Computed values

DFT (r2SCAN) predicts that monoclinic Pd5Pt5Al2 in C2/m has a palladium 4d density of states at the Fermi energy per eV per palladium atom of 0.69, a platinum 5d density of states at the Fermi energy per eV per platinum atom of 0.79 and an aluminum 3p density of states at the Fermi energy per eV per aluminum atom of 0.13. DFT (r2SCAN) gives monoclinic Hf6C3ON2 in C2/m an ε1 at 633 nm of -7.5 and an imaginary permittivity ε″ at 633 nm of 6.5. DFT (r2SCAN) gives trigonal Rb3Li2HgF8 in P-3m1 a magnetic polarization J of 0.049 T and a spin polarisation at the Fermi level of -100 %. r²SCAN + SOC gives tetragonal CoRh2Zn in P4/mmm a MAE/V of 0.95 MJ/m³, a magneto-crystalline anisotropy energy E_MCA of 0.31 meV per magnetic atom, an anisotropy field of 2.8 T, a magnetic hardness parameter √(K/(μ₀M_s²)) of 1.28, a theoretical maximum energy product of 145 kJ/m³ and a spin magnetization of 0.85 T. DFT (r2SCAN) predicts that Zr5Ru3 in P4/mmm has an imaginary part of the interband dielectric function at 3 eV of 19 and an imaginary part of the interband dielectric function at 5 eV of 12. r²SCAN+rVV10 predicts that triclinic Zr2Te4O11Br2 in P-1 has an E_f of -1.9 eV atom⁻¹. r²SCAN+U+rVV10 shifted to the HSE06 gap gives orthorhombic CoWTeO6 in P2_12_12 a direct-transition absorption onset at α = 1 × 10⁴ cm⁻¹ of 4.29 eV, a calculated onset energy in excess of the band gap Eg of 0.21 eV, a direct-transition absorption onset at α = 10 × 10⁴ cm⁻¹ of 4.57 eV, a 589 nm absorption coefficient due to k-conserving transitions of 0.00 per μm and a limiting efficiency of a 0.5-micrometre-thick solar cell based on the direct absorption spectrum of 0.0 %. r²SCAN+rVV10 gives tetragonal K4SI2 in I4/mmm an E_f of -1.4 eV atom⁻¹. DFT (r2SCAN) predicts that orthorhombic K2B4O5(OH)4 in Pbcn has a conduction-band effective mass along b of 0.58 m0, an electron m* (∥ a) of 0.65 m0 and an electron effective mass along [001] of 0.73 m0. DFT (r2SCAN) predicts that rhombohedral Pt2AgB in R-3m has a calculated band gap of 0.0 eV. DFT (r2SCAN) gives orthorhombic Ti6Mo5Ni in Cmmm an average net Bader charge per Ti atom of 1.11 e, an average net Bader charge per Mo atom of -1.07 e and an average net Bader charge per Ni atom of -1.32 e. DFT (r2SCAN) gives cubic HfAuGa in F-43m a cell volume per atom of 20 Å³ per atom. r²SCAN+U gives orthorhombic BaNi(SeO3)2 in Pnma a separation of the two highest valence bands in the VBM spin channel of 0.00 eV. r²SCAN+rVV10 predicts that CuCdBr4 in P21/c has a hole DOS effective mass of 3.6 m0, a NV (300 K) of 1.7e+20 cm^-3 and a separation of the two highest valence bands in the VBM spin channel of 0.00 eV. r²SCAN+rVV10 predicts that tetragonal Tl2PbI2Cl2 in I4/mmm has a basal-plane hole effective mass of 0.25 m0 and a hole effective mass along [001] of 2.6 m0. r²SCAN+rVV10 predicts that monoclinic K3Y2PuS6 in C2/m has a minimum yttrium–sulfur bond distance d_min of 2.76 Å, a minimum plutonium–sulfur bond distance d_min of 2.80 Å and a minimum potassium–sulfur bond distance d_min of 3.15 Å. DFT (r2SCAN) predicts that orthorhombic ScCr6Ge6 in Amm2 has a scandium 3d density of states at the Fermi energy per eV per scandium atom of 0.41, a chromium 3d density of states at the Fermi energy per eV per chromium atom of 0.40, a germanium 4s density of states at the Fermi energy per eV per germanium atom of 0.017 and a germanium 4p density of states at the Fermi energy per eV per germanium atom of 0.099. DFT (r2SCAN) gives Dy3NiGaS7 in P63 a shear modulus G of 38.8 GPa, a Young modulus of 97.9 GPa, a Poisson ratio (ν) of 0.26, a density ρ of 5.75 g/cm^3, a K of 68.9 GPa and an elastic anisotropy (universal index) of 0.05. DFT (r2SCAN) gives orthorhombic SrCa2Al4 in Immm a Bader volume averaged over Sr sites of 20.0 Å3, a Bader volume averaged over Ca sites of 16.8 Å3 and a Bader volume averaged over Al sites of 34.3 Å3. DFT (r2SCAN) predicts that jeppeite (K2Ti6O13) in C2/m has an elastic stiffness C46 of 2.7 GPa. DFT (r2SCAN) predicts that rhombohedral Ho2Zn17 in R-3m has a Bader volume averaged over Ho sites of 17.2 Å3 and a Bader volume averaged over Zn sites of 15.1 Å3. DFT (r2SCAN) predicts that orthorhombic ScAu7Zn5 in Imm2 has a density of states at the Fermi energy including spin-orbit interaction of 0.36 per eV per atom. DFT (r2SCAN) gives rhombohedral Mg2IrCu3 in R-3m a number of 5d electrons per iridium atom in filled states of 8.6, a mean energy of the filled iridium 5d states measured from the Fermi level of -2.34 eV, a number of 3d electrons per copper atom in filled states of 9.8 and a mean energy of the filled copper 3d states measured from the Fermi level of -2.96 eV. DFT (r2SCAN) predicts that orthorhombic Au14GaSb in Amm2 has a bulk resistivity times mean free path along the axis where the product is largest of 16.0 ×10⁻¹⁶ Ω m². DFT (r2SCAN) predicts that orthorhombic CrFeB2 in Amm2 has a Bader volume averaged over Cr sites of 8.4 Å3, a Bader volume averaged over Fe sites of 9.1 Å3 and a Bader volume averaged over B sites of 7.7 Å3. r²SCAN+rVV10 gives beta-KBiP2Se6 a number of 4p electrons per selenium atom in filled states of 4.5 and an occupied Se 4p band center relative to the valence band maximum of -2.01 eV. DFT (r2SCAN) predicts that tetragonal Co2ZnSn in P4/mmm has a largest local spin moment inside an integration sphere of 1.10 μ_B, an average spin splitting in the highest 1 eV of occupied states of 0.158 eV, an average spin splitting within 1 eV above the conduction band minimum of 0.13 eV, a maximal spin polarization P of the charge current of 15 % and a total energy of the lowest non-AM ordering minus that of the lowest AM ordering of 4.9 meV per magnetic atom. DFT (r2SCAN) gives rhombohedral La4Ni2InB6 in R-3m an ε1 at 633 nm of 15 and an imaginary permittivity ε″ at 633 nm of 22. DFT (r2SCAN) predicts that Y2Mn3Al9 in Cmcm has a principal component of the electric field gradient at the yttrium site of -1.39 ×10²¹ V/m² and a quadrupole asymmetry parameter for yttrium of 0.20. r²SCAN+rVV10 shifted to the HSE06 gap predicts that monoclinic C14H26N2O8 in C2 has a long-wavelength index of refraction of 1.60, a clamped-ion dielectric permittivity ε(∞) of 2.55, a n at 589 nm of 1.61, a long-wavelength Δn of 0.164, a double refraction for 589 nm light of 0.182 and an Abbe value of 47. DFT (r2SCAN) predicts that Ti8CN3 in C2/m has a titanium 3d density of states at the Fermi energy per eV per titanium atom of 0.81, a carbon 2p density of states at the Fermi energy per eV per carbon atom of 0.095 and a nitrogen 2p density of states at the Fermi energy per eV per nitrogen atom of 0.057. DFT (r2SCAN) predicts that orthorhombic Pd5PtZn6 in Immm has a number of 4d electrons per palladium atom in filled states of 9.6, a mean energy of the filled palladium 4d states measured from the Fermi level of -3.35 eV, a number of 5d electrons per platinum atom in filled states of 9.3, a mean energy of the filled platinum 5d states measured from the Fermi level of -3.58 eV, a number of 3d electrons per zinc atom in filled states of 10 and a mean energy of the filled zinc 3d states measured from the Fermi level of -7.53 eV.